ordered Cs₀.₇₅Rb₀.₂₅H (space group Pm3̄m, No. 221) by DFT (r2SCAN) => cell volume per atom 31 Å³ per atom
SnCdSe₂ (space group P4/mmm, No. 123), Ga_Cd, 1/8 substitution by DFT-LDA (remark: doubtful) => substitutional energy 0.1 eV
ordered TiPtGe₀.₅Si₀.₅ (space group R3m, No. 160), (112̄0) surface, thickness t = 6.2 Å by DFT (r2SCAN) => surface energy γ 2.2 J/m²
HfZr₂SnS₈ (space group Cm, No. 8), two-dimensional (2D) nanosheet, 1L nanosheet by DFT-LDA (remark: doubtful: it includes the strain energy of another functional's geometry) => formation enthalpy -1.4 eV/atom
CdS (space group P6₃/mmc, No. 194) by WC (remark: doubtful: it includes the strain energy of another functional's geometry) => formation enthalpy -0.5 eV/atom [experiment: CdS (α (hexagonal), P63mc): formation enthalpy -162 kJ/mol (298 K)]
ZrSeS₂ (space group Pm, No. 6), two-dimensional (2D) nanosheet, 2 monolayers by DFT-LDA => energy of cleavage 0.2 J/m²
CoFe, (110) surface slab, thickness of about 10 Å, with substitution of the outermost Fe by Pt by DFT (PBE) => net spin moment 1.8 Bohr magnetons per atom
Mg2ZnO3 (space group Immm), neutral O vacancy (site 2 of 2), 30-atom cell by DFT (PBE) => avg. 1NN radial relaxation around the defect (+ outward, − inward) -0.045 Å, greatest distance moved by any host atom 0.270 Å
RbNiCl3 (space group P63/mmc), neutral Rb vacancy, 30-atom cell by DFT (PBE) => total spin magnetic moment of the cell 11 μ_B, largest single-site spin moment (m_max) 1.347 μ_B
ordered W₀.₅Mo₀.₅Se₁.₅Te₀.₅ (space group P3m1, No. 156) by rev-vdW-DF2 => calculated widest gap in the density of states around EF 0.403 eV, calculated gap between the highest occupied and lowest unoccupied levels 0.403 eV
PNbS₄ (space group I4̄, No. 82), (100) surface, thickness t = 11.3 Å by DFT (PBE) (remark: doubtful: the cells may differ in a second way, such as a distortion that only some of them made, so their differences needn't come from the stated change) => calculated lowest direct bandgap 0.978 eV
SnPbZrTiO₆ (space group R3m, No. 160) by revPBE+U => θD^el 284.1 K
LiCuHf₂Se₅ (space group Cmcm, No. 63), two-dimensional (2D) nanosheet, 1L nanosheet by hybrid DFT (HSE06) => calculated lowest direct bandgap 1.159 eV
GeSi₂ (space group P3̄m1, No. 164), As_Ge, 1/8 substitution by PET-MAD-S 1.6 (machine-learned potential) => substitutional energy 0.3 eV
ordered SnS₀.₇₅Se₁.₂₅ (space group Pm, No. 6), P_S (site 1 of 3), 1/6 substitution by PBE+D3(BJ) (remark: doubtful) => substitutional energy 1.7 eV
Li2CSe3 (space group P63/mcm), neutral Se interstitial, 36-atom cell, from the pure elements by SevenNet-0 (machine-learned potential) => formation enthalpy 0.6 eV